Simulation summary

tetragonal Sn2SbSe (space group P4mm, tetragonal) by r2SCAN+rVV10 → occupied Sb 5p band center relative to the Fermi level -3.08 eV, number of electrons in occupied 4p states per Se atom 4.5, occupied Se 4p band center relative to the Fermi level -3.60 eV
trigonal CeCuAsH (space group P-3m1, trigonal) by r2SCAN → occupied As 4s band center relative to the Fermi level -11.33 eV, number of electrons in occupied 4p states per As atom 3.9, occupied As 4p band center relative to the Fermi level -3.21 eV, number of electrons in occupied 1s states per H atom 1.2, occupied H 1s band center relative to the Fermi level -5.17 eV
monoclinic Sr3La4Te8 (space group C2/m, monoclinic) by r2SCAN+rVV10 → occupied Te 5p band center relative to the Fermi level -3.38 eV
monoclinic Tl12PoS5 (space group C2/m, monoclinic) by r2SCAN+rVV10 → occupied S 3p band center relative to the Fermi level -3.06 eV
PtGeTe4 (space group C2/m) by r2SCAN+rVV10 → occupied Te 5s band center relative to the Fermi level -11.66 eV, number of electrons in occupied 5p states per Te atom 4.1, occupied Te 5p band center relative to the Fermi level -3.44 eV
monoclinic La6As3P2Se (space group C2/m, monoclinic) by r2SCAN+rVV10 → occupied As 4p band center relative to the Fermi level -2.19 eV, number of electrons in occupied 3p states per P atom 3.9, occupied P 3p band center relative to the Fermi level -2.27 eV, number of electrons in occupied 4p states per Se atom 4.5, occupied Se 4p band center relative to the Fermi level -3.98 eV
orthorhombic Ag3BiTe4 (space group Pmn2_1, orthorhombic) by r2SCAN+rVV10 → occupied Te 5s band center relative to the Fermi level -11.10 eV, number of electrons in occupied 5p states per Te atom 4.5, occupied Te 5p band center relative to the Fermi level -2.55 eV
monoclinic ordered K1.5Na0.5UTe3 (space group C2/m, monoclinic) by r2SCAN+rVV10 → occupied Te 5s band center relative to the Fermi level -10.48 eV, number of electrons in occupied 5p states per Te atom 4.7, occupied Te 5p band center relative to the Fermi level -2.05 eV